When YPt2In2 in #164 is calculated with DFT (r2SCAN), the number of 5p electrons per indium atom in filled states is 2.1 and the EF-referenced center of mass of the occupied In 5p partial DOS is -3.23 eV.
We ran r²SCAN+rVV10 on V2MoTe6 in #12 and found that its number of 3d electrons per vanadium atom in filled states is 3.9, its EF-referenced center of mass of the occupied V 3d partial DOS is -1.88 eV, its number of 4d electrons per molybdenum atom in filled states is 5.4, its EF-referenced center of mass of the occupied Mo 4d partial DOS is -2.51 eV, its number of 5s electrons per tellurium atom in filled states is 1.8 and its EF-referenced center of mass of the occupied Te 5s partial DOS is -11.38 eV.
When Sr2TaMoO6 in #14 is calculated with r²SCAN+U, the number of 5d electrons per tantalum atom in filled states is 2.4, the centre of gravity of the occupied Ta 5d states with respect to the top of the valence band is -5.35 eV, the number of 4d electrons per molybdenum atom in filled states is 4.1, the centre of gravity of the occupied Mo 4d states with respect to the top of the valence band is -3.17 eV, the number of 2p electrons per oxygen atom in filled states is 5.1 and the centre of gravity of the occupied O 2p states with respect to the top of the valence band is -3.95 eV.
We ran DFT (r2SCAN) on Sc3Au4Al2 in #12 and found that its number of 3d electrons per scandium atom in filled states is 1.8, its EF-referenced center of mass of the occupied Sc 3d partial DOS is -2.25 eV, its number of 5d electrons per gold atom in filled states is 9.6, its EF-referenced center of mass of the occupied Au 5d partial DOS is -5.35 eV, its number of 3p electrons per aluminum atom in filled states is 2.7 and its EF-referenced center of mass of the occupied Al 3p partial DOS is -3.21 eV.
When K3TlCr2O8 in #164 is calculated with DFT (r2SCAN), the number of 3p electrons per potassium atom in filled states is 6.0, the centre of gravity of the occupied K 3p states with respect to the top of the valence band is -11.97 eV, the number of 6s electrons per thallium atom in filled states is 1.8, the centre of gravity of the occupied Tl 6s states with respect to the top of the valence band is -2.63 eV, the number of 6p electrons per thallium atom in filled states is 0.5 and the centre of gravity of the occupied Tl 6p states with respect to the top of the valence band is -3.34 eV.
When CuCoOS in #11 is calculated with DFT (r2SCAN), the number of 3d electrons per copper atom in filled states is 9.2, the EF-referenced center of mass of the occupied Cu 3d partial DOS is -2.79 eV, the number of 3d electrons per cobalt atom in filled states is 7.5, the EF-referenced center of mass of the occupied Co 3d partial DOS is -2.71 eV, the number of 2p electrons per oxygen atom in filled states is 5.1 and the EF-referenced center of mass of the occupied O 2p partial DOS is -4.43 eV.
We ran r²SCAN+rVV10 on RbBiZnSe3 in #11 and found that its number of 4p electrons per rubidium atom in filled states is 6.0, its centre of gravity of the occupied Rb 4p states with respect to the top of the valence band is -10.56 eV, its number of 6s electrons per bismuth atom in filled states is 2.0, its centre of gravity of the occupied Bi 6s states with respect to the top of the valence band is -9.83 eV, its number of 6p electrons per bismuth atom in filled states is 2.3 and its number of 3d electrons per zinc atom in filled states is 10.
We ran r²SCAN+rVV10 on Ba3NpS6 in R-3c and found that its number of 5p electrons per barium atom in filled states is 6.0, its centre of gravity of the occupied Ba 5p states with respect to the top of the valence band is -11.98 eV, its number of 6d electrons per neptunium atom in filled states is 2.9, its number of 5f electrons per neptunium atom in filled states is 3.9, its centre of gravity of the occupied Np 5f states with respect to the top of the valence band is -1.17 eV and its number of 3p electrons per sulfur atom in filled states is 4.8.